According to r2SCAN, Y3Ag3Ge2Si (P-62m) has an optical dielectric constant (real part, 633 nm) of 9.1 and an imaginary part of the dielectric function at 633 nm of 18. According to r2SCAN, tetragonal Zr3TiCu2 (P4/mmm) has an optical dielectric constant (real part, 633 nm) of -6.2 and an imaginary part of the dielectric function at 633 nm of 19. At the r2SCAN level, ErMgAg (P-62m) shows an optical dielectric constant (real part, 633 nm) of -12 and an imaginary part of the dielectric function at 633 nm of 18. At the r2SCAN level, monoclinic Pd8InSb2 (C2/m) shows an optical dielectric constant (real part, 633 nm) of -5.8 and an imaginary part of the dielectric function at 633 nm of 18. According to r²SCAN+rVV10, monoclinic La4GeSbTe2 (P2/m) has an optical dielectric constant (real part, 633 nm) of 7.3 and an imaginary part of the dielectric function at 633 nm of 6.7. At the r2SCAN level, tetragonal LaAgBiO (P4/nmm) shows an optical dielectric constant (real part, 633 nm) of 5.6 and an imaginary part of the dielectric function at 633 nm of 1.6. At the r2SCAN level, CaMn6P4 (P-6m2) shows an optical dielectric constant (real part, 633 nm) of 4.5 and an imaginary part of the dielectric function at 633 nm of 17. According to r²SCAN+rVV10, hexagonal Tl5Mg3Br12 (P-62m) has an optical dielectric constant (real part, 633 nm) of 3.7 and an imaginary part of the dielectric function at 633 nm of 0.19.